Simulation summary

Compound	Space group	Method	Longitudinal modulus, as AMSET was given it [GPa]
Lu3Au3Sb4 (lutetium gold antimonide)	#220	strained cells' stresses (r²SCAN)	145